DFT results

Task: estimate the HSE06//r2SCAN+rVV10 result for OH-terminated amorphous Al2O3 (restructured, HF uptake of 1.8 molecules nm⁻²) (in-plane supercell area: 1.11 nm2) (remark: a rebuilt layer, which a real surface needn't reach; one patch of a glass that a learned potential made).
Answer: highest occupied level of the slab's upper half (relative to vacuum) -6.70 eV and lowest unoccupied level of the slab's upper half (relative to vacuum) -1.48 eV

Q: What does r2SCAN+rVV10 give for PH3 adsorbed on hydroxylated bixbyite In2O3(111) with 3.4 × 10¹⁴ bridging OH per cm² (coverage 0.56 × 10¹⁴ cm⁻², molecular state)?
A: The net Bader charge on the adsorbate is 0.11 e and the vacuum level shift on adsorption is -0.20 eV.

Q: What does r2SCAN+rVV10 give for a free-standing HfO2 slab (parent phase: tetragonal P42/nmc, orientation: (101), cation layers: 6) (La one cation layer below the outermost, 2 La-for-Hf substitution and 1 missing O per 45 Å² cell, nothing adsorbed, axes of the 3.6 × 3.6 × 5.2 Å cell) (remark: this method missed its lab check; the doped film is only metastable; includes the doped film's leaving its phase with the dopants in the middle)?
A: The segregation energy from the film's middle (negative if favorable) is 0.183 eV per La.

Q: What does rev-vdW-DF2 give for acac adsorbed on Al/Ir-terminated IrAl(110) (acac: acetylacetonate) (remark: this method missed its lab check)?
A: The formation energy (against CH4(g), H2O(g) and H2(g)) is 3.87 eV.

Q: What does r2SCAN+rVV10 give for iPrOH adsorbed on amorphous SiO2 with 4.1 F per nm² (coverage 0.69 × 10¹⁴ cm⁻², molecular state) (remark: one small patch, and a learned potential made the glass; the surface is metastable, as it has a lower form)?
A: The deformation energy of the surface is 0.09 eV, the deformation energy of the adsorbate is 0.01 eV, the interaction energy of the deformed adsorbate and surface is -0.67 eV and the nonlocal dispersion term of the adsorption energy is -0.32 eV.

Task: estimate the optB88-vdW//rev-vdW-DF2 result for RuF3 adspecies on the Al termination of RuAl(100) (remark: the same calculation in rev-vdW-DF2 missed its lab check; some starts fell apart, so it may be short-lived).
Answer: adsorption energy (negative if bound) -6.68 eV and formation energy (against Ru(s), HF(g) and H2(g)) -2.57 eV

Q: What does PBEsol on HSE06 geometries give for a magnesium dopant on a silicon site in β-silicon nitride (charge -1, spin 1/2, about Cs symmetry, nucleus: Si with 4 N at 1.73 Å, 4.17 Å from the atom with the most spin, mean of 2 alike)?
A: The net spin on the atom (in its Voronoi cell) is 0.000 electrons.

Q: What does r2SCAN with a full core hole give for an O atom (neighbours Ga at 1.84 Å (which has 4 O), In at 2.11 Å (5 O), In at 2.21 Å (6 O); 2.57 Å from the defect) at an O vacancy (charge 0; the missing O was bonded to 2 In and 2 Ga; nearest metals Ga at 1.8 Å, In at 1.9 Å, Ga at 2.2 Å, In at 2.7 Å and Ga at 3.3 Å) in amorphous In-Ga oxide (In:Ga = 3:1) (1 eV broadening, energy scale calibrated to ZnO's measured peak) (remark: such values missed their lab check; a learned potential made the glass; it may ionize in a larger cell)?
A: The onset of the O K-edge absorption (where the cross-section reaches 0.25 Mb) is 531.69 eV, the centroid of the O K-edge absorption (over 528 to 548 eV) is 538.50 eV, the peak energy of the O K-edge absorption (1st of 3 peaks) is 533.2 eV, the peak energy of the O K-edge absorption (2nd of 3 peaks) is 537.8 eV and the peak energy of the O K-edge absorption (3rd of 3 peaks) is 542.3 eV.